First-principles data

Within derived from the RPA on the volume (on r2SCAN's orbitals), SrIr2Ge2 (space group I4/mmm, tetragonal) is found to have a ρ_RPA of 10.94 g cm⁻³.

When Mg3V2O8 (Cmce) is measured, the density is 3.473 g/cm³ (orthorhombic, calculated from unit cell, X-ray). Mg3V2O8 (space group Cmce, orthorhombic) was studied in derived from the RPA on the volume (on r2SCAN's orbitals), where its ρ_RPA equals 3.494 g cm⁻³.

Within derived from the RPA on the volume (on r2SCAN's orbitals), CuInSiTe4 (space group I-4, tetragonal) is found to have a ρ_RPA of 5.49 g cm⁻³.

In experiments on ThSi (Pnma), the density is 9.03 g/cm³. ThSi (space group Pnma, orthorhombic) was studied in derived from the RPA on the volume (on r2SCAN's orbitals), where its ρ_RPA equals 8.93 g cm⁻³.

Experimentally, BeSiN2 (Pna21) has a density of 3.24 g/cm³ (298 K, X-ray). wurtzite-derived BeSiN2 was studied in derived from the RPA on the volume (on r2SCAN's orbitals), where its ρ_RPA equals 3.232 g cm⁻³.

SiPN3 (space group Pmn2_1, orthorhombic) was studied in derived from the RPA on the volume (on r2SCAN's orbitals), where its ρ_RPA equals 3.024 g cm⁻³.

LaThH4 (space group I4_1/amd, tetragonal) was studied in derived from the RPA on the volume (on r2SCAN's orbitals), where its ρ_RPA equals 7.416 g cm⁻³.

Within derived from the RPA on the volume (on r2SCAN's orbitals), B2 ScCd (space group Pm-3m, cubic) is found to have a ρ_RPA of 6.08 g cm⁻³.